Calculations on tetragonal intermetallic Hf<sub>2</sub>Au [#139] with DFT-r2SCAN yield a lowest optical phonon at the zone centre (negative if imaginary) of 80.40 cm⁻¹.
With PET-OMat-S (machine-learned potential), we obtain for rhombohedral intermetallic CrAl<sub>5</sub> [#167] a lowest optical phonon at the zone centre (negative if imaginary) of 139.9 cm⁻¹.
With optB88-vdW, we obtain for matlockite-type BaClF [#129] (using the BaFBr cell parameters) a lowest optical phonon at the zone centre (negative if imaginary) of 75.93 cm⁻¹.
Calculations on orthorhombic AsIn<sub>6</sub>P<sub>5</sub> [#21] (under biaxial strain of -0.8% in the (001) plane) with DFT-PBE yield a lowest optical phonon at the zone centre (negative if imaginary) of 56.72 cm⁻¹.